## In2CrTeO8 [Cmmm]
r2SCANh results
computed energy gap between occupied and unoccupied states: 1.429 eV
largest local spin magnetic moment μ_spin: 1.859 Bohr magnetons

## In2Ba3As4 [C2/m, #12], Sn_{In}, on 1 of 6 sublattice sites
r2SCAN+rVV10 results
computed energy gap between occupied and unoccupied states: 0.000 eV

## SnPdSe3 [C2/m, #12], Ga_{Pd}, on 1 of 6 sublattice sites
CAM-B3LYP results
computed energy gap between occupied and unoccupied states: 3.194 eV
total spin magnetic moment of the cell: 1 Bohr magnetons
largest local spin magnetic moment μ_spin: 0.237 Bohr magnetons

## Al2Ga5As6Sb [Cm, #8]
rev-vdW-DF2 results
computed energy gap between occupied and unoccupied states: 0.000 eV

## AuLiP2 [Cc, #9], Pd_{Au}, on 1 of 10 sublattice sites
r2SCAN meta-GGA results
computed energy gap between occupied and unoccupied states: 0.000 eV
computed largest eigenvalue gap in the neighborhood of the Fermi level: 0.207 eV

## NiSc2 [Fd-3m, #227]
HSE06 hybrid DFT results
computed energy gap between occupied and unoccupied states: 0.000 eV

## CsCOF3 [P21/c], N substituting for O, 1 in 4
DFT-LDA results
computed energy gap between occupied and unoccupied states: 0.257 eV

## In8Te2Se3S3, N substituting for Se (site 3 of 3) in a sheet, 1 in 6
HSEsol results
computed energy gap between occupied and unoccupied states: 1.032 eV
total spin magnetic moment of the cell: 1 Bohr magnetons
largest local spin magnetic moment μ_spin: 0.667 Bohr magnetons